Q: What does SevenNet-l3i5 (machine-learned potential) give for low cristobalite (SiO$_{2}$)?
A: The energy relative to the P6522 phase is -8.36 meV atom⁻¹.